{"compound": "gas-phase DEA reaction InCl3(AsH3) + e⁻ → InCl2(AsH3)⁻ + Cl", "method": "B2GP-PLYP-D3(BJ)//ωB97X-D3(BJ)", "remark": "not checked against measurements", "reaction threshold energy from thermochemistry at 0 K [eV]": 0.72}
{"compound": "ion-pair production in the gas phase (e + InBr3(CO) → CO⁺ + InBr3⁻ + e)", "method": "B2GP-PLYP-D3(BJ)//ωB97X-D3(BJ)", "remark": "not checked against measurements", "reaction threshold energy from thermochemistry at 0 K [eV]": 11.93}